DFT results

Task: estimate the r2SCAN + T-matrix and Boltzmann transport result for C on Si's site in beta-Si3N4 in P63/m (charge -2, C relaxed off the site, no free-carrier scattering, 1e20 defects/cm³, averaged over directions) (remark: this method missed its lab check on dopants that give free carriers; the defect's scattering is probably a little low; this method makes the pure crystal's conductivity far too high).
Answer: phonon thermal conductivity at room temperature with defect-induced force-constant changes but no mass difference 111 W/m-K

Q: What does HSE give for the complex formed by a C atom occupying an O lattice site and a vacant O site in C-type Sc2O3 (ground-state configuration along the migration path) (remark: a rival form or path lies close; not checked against measurements)?
A: The relaxation volume in charge state 0 is -0.4 Å3.

Task: estimate the r2SCAN on r2SCAN+rVV10 geometries result for a surface Ru atom (bonded to 2 H and 9 Ru; 1.2 Å below the adsorbate-free surface's top heavy atom) beside the adsorbed product of the step H2 → H* + H* (H2 dissociates at a bond to H) on 0.25 ML O(hcp)/Ru(0001)-(2×2) (surface coverage 0.99 nm⁻²) (remark: the product may have lower forms).
Answer: Bader charge on Ru in the ground state 0.10 e and Bader charge on core-ionised Ru, counting the hole's positive charge -0.22 e

Q: What does r2SCAN with a full core hole give for an O atom (neighbours Ga at 1.90 Å (which has 4 O), Ga at 1.96 Å (3 O), Ga at 1.99 Å (4 O); 2.03 Å from the defect) at an O vacancy (charge 0; the missing O was bonded to 2 Ga and 1 Zn; nearest metals Ga at 1.7 Å, Ga at 1.8 Å, Zn at 1.9 Å, Zn at 2.9 Å and Zn at 3.6 Å) in amorphous InGaZnO4 of low density (5.24 g/cm³) (1 eV broadening, energy scale calibrated to ZnO's measured peak) (remark: not checked against measurements; a learned potential made the glass)?
A: The oxygen K-shell absorption cross-section σ at the spectrum's only peak is 1.08 Mb.

Task: estimate the r2SCAN+rVV10 result for the band of the bend of OH bonded to Si (mixed with the antisymmetric Si-O stretch of OH bonded to Si; motion of the slab's own bonds; the 2nd highest in wavenumber of 4 such; one mode per cell) at the reacting site before the step O-H* + HfCl4 → O-HfCl3* + HCl on amorphous SiO2 with 4.1 OH per nm² (1.5 nm² cell) (remark: such values missed their lab check in r2SCAN+rVV10; one small patch, and a learned potential made the glass).
Answer: harmonic wavenumber 1034 1/cm

Task: estimate the ωB97M-V/C-PCM//B3LYP-D4 result for the aqueous cleavage of the Si-H bond of SiH(SiH3)2-H (a cluster model of silicon) by water (2 further explicit waters, in pure water, direct path with no adduct) (remark: this method missed its lab check).
Answer: effective activation Gibbs energy at 25 °C (maximum rise above the lowest preceding minimum, reactants included) 151.7 kJ mol⁻¹ and per-bond log10 TST rate (rate in s⁻¹) in water alone at T = 25 °C -13.8

Q: What does GGA-PBEsol give for silicon-doped wurtzite AlN (18.8% of the cation sites) with 6.25% compensating cation vacancies (stress-free, Al36Si9N48 SQS supercell, one configuration, monodomain) (remark: not checked against measurements)?
A: The stiffness coefficient C11 is 351 GPa, the stiffness coefficient C12 is 123 GPa, the stiffness coefficient C13 is 97 GPa, the stiffness coefficient C33 is 321 GPa and the stiffness coefficient C44 is 104 GPa.

Q: What does r2SCAN+rVV10 give for a freestanding anatase-phase (I41/amd) TiO2 nanosheet with (100) faces and 12 cation layers (nothing adsorbed on either face) (remark: not checked against measurements)?
A: The mean nearest-neighbor cation–anion distance in cation layer 7 from the face with higher E_vac is 1.945 Å, the mean nearest-neighbor cation–anion distance in cation layer 8 from the face with higher E_vac is 1.943 Å, the mean nearest-neighbor cation–anion distance in cation layer 9 from the face with higher E_vac is 1.949 Å, the mean nearest-neighbor cation–anion distance in cation layer 10 from the face with higher E_vac is 1.937 Å, the mean nearest-neighbor cation–anion distance in cation layer 11 from the face with higher E_vac is 1.951 Å and the mean nearest-neighbor cation–anion distance in cation layer 12 from the face with higher E_vac is 1.881 Å.

Task: estimate the r2SCAN+rVV10 result for one In atom on free-standing monolayer 1H-WSe2 with one W vacancy (at the transition state for passing through).
Answer: height above the mid-plane of the sheet 2.51 Å, Bader charge of In 0.80 e, atomic moment of indium by Hirshfeld analysis 0.18 Bohr magnetons, N↑ − N↓ 1 Bohr magnetons, nearest-neighbor In–Se distance 2.54 Å and sheet deformation energy 1.26 eV

Task: estimate the DD-r2SCAN result for interstitial Ru in diamond cubic Si in Fd-3m (in its lowest form at each charge) (remark: the spin is unsure).
Answer: lowest principal value of the defect elastic dipole, q = +1, Fermi energy at the valence-band maximum (expansion positive) 0.3 eV, intermediate principal value of the elastic dipole tensor (positive = expansive) for charge state +1, Fermi level at the VBM 0.3 eV and largest principal elastic dipole component, q = +1, Fermi level referenced to and set at the VBM (positive sign for lattice dilation) 3.7 eV

Task: estimate the r2SCAN+rVV10 result for ZrO2:Zn (Pca2₁, 9.38% cation-site substitution, 4.69% of O sites vacant for charge balance) (zero stress, single Zr29Zn3O61 SQS, single domain, axis 1 ∥ long axis, axis 3 ∥ P (fluorite reference)) (remark: not checked against measurements).
Answer: stiffness coefficient C44 63 GPa, stiffness coefficient C55 69 GPa and stiffness coefficient C66 89 GPa

Q: What does detailed balance with unit sticking on r2SCAN+rVV10//rev-vdW-DF2 give for SiCl3I adsorbed on Si-terminated IrSi(011) (axes b < a < c) (remark: the same calculation in rev-vdW-DF2 missed its lab check on binding energies)?
A: The log10 k_des(200 °C) in s⁻¹ is 9.9, the log10 k_des(300 °C) in s⁻¹ is 11.0 and the log10 k_des(400 °C) in s⁻¹ is 11.7.

Q: What does B3LYP-D4/C-PCM with no outer waters give for [Co(C10H12N2O8)(H2O)]²⁻ in aqueous solution (capped trigonal prismatic, quartet, ligand bound by 2 amine N and 4 carboxyl O; ligand, in any protonation state: ethylenediaminetetraacetate)?
A: The oxygen–hydrogen bond length for the most positive hydrogen is 0.970 Å, the zero-point vibrational energy (ZPVE) is 686.0 kJ mol⁻¹ and the Co coordination number is 7.

Task: estimate the LAK on r2SCAN geometries result for SiGe (F-43m) with P on 1.56% of the Si sites (3.7×10²⁰ cm⁻³) (ordered alloy, periodic array of neutral dopants, at the undoped r2SCAN lattice, no spin-orbit coupling) (remark: the same calculation in HSE06 missed its lab check).
Answer: calculated band gap change of the undoped host at the same electron concentration in a jellium background -0.001 eV, electron optical effective mass (undoped host, same electron concentration, jellium background) 0.338 m0 and unscreened plasma energy ħω_p of the undoped host at the same electron density in jellium 1.22 eV

Q: What does ωB97M-V//ωB97X-D3(BJ) give for the gas-phase dissociation [(GaBr3)2]⁺ → GaBr3⁺ + GaBr3 (remark: not checked against measurements)?
A: The reaction energy for dissociation at 0 K is 1.72 eV.

Task: estimate the r2SCAN+rVV10 result for tetragonal (P42/nmc) ZrO2 with B on 12.5% of the cation sites and compensating vacancies on 3.12% of the O sites (stress-free, one quasi-random Zr28B4O62 cell) (remark: the tetragonal cell is distorted, and is tetragonal only on average).
Answer: B effective coordination number 3.4, mean bond length at B sites 1.457 Å, Zr effective coordination number 6.2, mean bond length at Zr sites 2.125 Å, O effective coordination number 2.8 and mean bond length at O sites 1.989 Å

Task: estimate the HSE result for substitutional N on the Si site with added H near the Al2O3/Si(001) interface (3.5 Å inside the Si from interface 1, where its top (001) surface meets Al2O3) (remark: one site in one model).
Answer: net spin polarization N↑ − N↓ in charge state -1 1 Bohr magnetons and largest atomic Hirshfeld spin population, on Si, charge state -1 0.50 Bohr magnetons

Task: estimate the ωB97X-D3(BJ) result for gaseous GaMe2(vinyl)⁻ (doublet, anion of: dimethyl(vinyl)gallium) (remark: the ion is at best metastable).
Answer: zero-point vibrational energy (ZPVE) 3.025 eV

Task: estimate the r2SCAN+rVV10 result for t-phase Hf0.5Zr0.5O2 (space group P42/nmc) with 6.25 cation% Ge (epitaxial constraint: polar phase (001), biaxial strain -2%, orientation of lowest energy for this phase, 1 SQS, Hf15Zr15Ge2O64).
Answer: mean net Bader charge of Ge 2.50 e, mean net Bader charge of Hf 2.73 e, mean net Bader charge of Zr 2.70 e and mean net Bader charge of O -1.35 e

Task: estimate the ωB97M-V with measured sublimation enthalpies and rev-vdW-DF2's formation energy of the solid result for the reaction Ru(EtCp)2(g) + Al(CH3)3(g) → RuAl(s) + 17/7 cyclo[C(CHCH3)CHCHCHCH](g) + 53/14 H2(g) (remark: this method missed its lab check).
Answer: reaction enthalpy ΔH at T = 298 K 2.92 eV

Q: What does HSE give for C on O's site next to interstitial H in monoclinic HfO2 in P21/c (on the O site with 3 Hf neighbours at a mean 2.08 Å, net spin 1 μB at charge +2 and 0 μB at charge +1) (remark: it has rearranged away from the named sites; one charge is never the lowest (negative U); the host also self-traps holes; such values missed their lab check)?
A: The FWHM at 0 K of the luminescence from hole capture by a centre of charge +1 is 0.54 eV.

Q: What does r2SCAN+rVV10 give for the reaction Si-N + H2O → Si-OH + H-N of one molecule with one Si-N bond in amorphous hydrogenated silicon carbonitride (a-SiCN:H) containing 39 at.% hydrogen (Si36N22C28H54 model) (mean value for 3 representative bonds) (remark: barely checked against measurements; the glass is a bond-switching model; probably about 0.2 eV too low, to judge by coupled cluster on molecules; at some sites the attacked bond doesn't fully break)?
A: The barrier height ΔE‡ relative to the infinitely separated molecule and glass is 1.57 eV and the activation energy relative to the molecule's lowest-energy state next to the bond is 1.96 eV.

Task: estimate the r2SCAN-D4/SMD//B3LYP-D4 result for the aqueous cleavage of the Si-N bond of Si(OH)3-N(CH3)2 (a cluster model of SiCN) by water (helped by H3PO4) (3 further explicit waters, etchant at 1 mol/L, associative path) (remark: this method missed its lab check).
Answer: G(reactant complex) − G(separated reactants) at 25 °C -33.9 kJ mol⁻¹, G_rel of the 1st TS (forming Si–O bond, 25 °C, zero at separated reactants) -15.5 kJ mol⁻¹, Gibbs free energy at 25 °C of adduct intermediate Int1 referenced to the infinitely separated reactants -19.8 kJ mol⁻¹, second-intermediate free energy referenced to the free reactants (adduct, 25 °C) -25.2 kJ mol⁻¹, ΔG(isolated reactants → TS3) at 25 °C with Si-N bond breaking and H transfer in TS3 -12.3 kJ mol⁻¹ and product-complex free energy at 25 °C, referenced to the free reactants -112.4 kJ mol⁻¹

Q: What does DLPNO-CCSD(T)/CBS//B3LYP-D4 plus ωB97M-V/SMD solvation give for the aqueous-phase water attack that breaks the Si-O bond of the Si oxynitride model cluster Si(NH2)3-OSiH3 (associative pathway in pure water, 3 extra explicit H2O) (remark: this method missed its lab check)?
A: The relative Gibbs energy of TS4 (Si-O bond forming, 25 °C, separated reactants = 0) is 59.0 kJ mol⁻¹, the relative Gibbs energy of intermediate 4 (adduct, 25 °C, separated reactants taken as zero) is -10.0 kJ mol⁻¹, the Gibbs free energy of the fifth transition state (Si–O bond cleavage) relative to the separated reactants at 25 °C is 39.0 kJ mol⁻¹ and the product-complex free energy at 25 °C, referenced to the free reactants is -13.8 kJ mol⁻¹.

Task: estimate the HISS result for an O vacancy with added F near the interface of amorphous HfO2 on amorphous InGa3Zn2O8 (2.0 Å into the amorphous HfO2 from interface 1) (remark: one site in one model; not checked against measurements).
Answer: binding energy with respect to atomic F (positive = exothermic binding), q = +1 → +1 6.75 eV

Q: What does RPBE at r2SCAN's lattice give for the complex formed by antisite C on the Si sublattice and a N atom occupying a C lattice site in 4H-SiC (4H polytype, charge +1, Cs symmetry, local vibrational mode: the 3rd highest of 3, mostly of atoms other than the defect's C and N, in a phonon gap) (remark: its lab check passed, but had no case like this)?
A: The harmonic wavenumber is 644 1/cm.

Q: What does r2SCAN-D4//ωB97X-D3(BJ) give for the gas-phase DI process e⁻ + GeH(NH2)3 → 2e⁻ + GeH(NH2)2⁺ + NH2 (remark: not checked against measurements)?
A: The thermodynamic energy threshold E_thr at 0 K is 9.81 eV.

Q: What does PBEsol + a Boltzmann size-effect model give for tetragonal Cu2 Sc1 Si2 in I4/mmm (orientation-averaged, single crystal, diffuse surface scattering (p = 0)) (remark: not checked against measurements; its bulk resistivity comes from a calculation that missed its lab check)?
A: The square-wire resistivity at 295 K and 5 nm linewidth is 43.5 uOhm cm, the square-wire resistivity at 295 K and 10 nm linewidth is 26.5 uOhm cm, the square-wire resistivity at 295 K and 20 nm linewidth is 17.8 uOhm cm and the square-wire resistivity at 295 K and 50 nm linewidth is 12.6 uOhm cm.

Q: What does HSE give for an O vacancy with added N near the interface of amorphous Al2O3 on amorphous InGaZnO4 (1.5 Å into the amorphous InGaZnO4 from interface 1) (remark: one site in one model; a nearby site is lower; a lower state of another sort isn't counted; a lower structure may be missing; not checked against measurements)?
A: The binding energy with respect to atomic N (positive = exothermic binding), q = +2 → +2 is 2.69 eV.

Task: estimate the LAK on r2SCAN geometries result for an In atom (bonded to 6 O; to 5 O without the defect; 3.72 Å from the defect) at an O vacancy holding one H (charge +1; as H on metal; the missing O was bonded to 1 In and 2 Ga; nearest metals Ga at 2.1 Å, Ga at 2.5 Å, In at 3.1 Å, Ga at 3.2 Å and Ga at 3.6 Å) in amorphous indium gallium oxide with an atomic In:Ga ratio of 2:1 (remark: such values missed their lab check, which had only other elements; a learned potential made the glass).
Answer: ¹¹⁵In C_Q -190 MHz

Task: estimate the r²SCAN result for an isolated 2.96 nm thick (110) slab of cubic Al1 Ir1 in Pm-3m (14-layer slab at 300 K, current in the [001] direction) (remark: not checked against measurements).
Answer: ballistic conductance per unit width at E − EF = -0.2 eV 16.6 G₀/nm, ballistic conductance per unit width at E − EF = -0.1 eV 16.1 G₀/nm, ballistic conductance per unit width at E − EF = +0.1 eV 15.2 G₀/nm and ballistic conductance per unit width at E − EF = +0.2 eV 15.7 G₀/nm

Q: What does r2SCAN+rVV10 give for B_1 on monolayer MoS2?
A: The shortest distance to an S atom at the transition state of the lowest-barrier hop is 1.81 Å, the transition-state height above the clean surface's topmost atom, for the lowest-barrier hop is 0.13 Å, the Bader charge in the transition state (TS) of the easiest hop is 1.17 e and the adatom spin moment magnitude (Hirshfeld) at the lowest-barrier hopping saddle point is 0.03 Bohr magnetons.